an isolated pair of neutral Cd and Ta atoms, lowest electronic state found, relative to the separate atoms / scalar-relativistic PBE0 (remark: not checked against measurements) / interaction energy at a separation of 0.4 Å 7835.9 eV / interaction energy at a separation of 0.45 Å 5404.2 eV / interaction energy at a separation of 0.5 Å 3819.3 eV / interaction energy at a separation of 0.6 Å 2061.4 eV / interaction energy at a separation of 0.7 Å 1179.2 eV / interaction energy at a separation of 0.8 Å 689.8 eV
isolated Rb⁰–Nb⁰ atom pair, pair energy minus the sum of the isolated-atom energies, lowest state found / scalar-relativistic PBE0 (remark: not checked against measurements) / interaction energy at a separation of 2.2 Å 1.525 eV / interaction energy at a separation of 2.4 Å 0.431 eV / interaction energy at a separation of 2.6 Å -0.095 eV / interaction energy at a separation of 2.8 Å -0.345 eV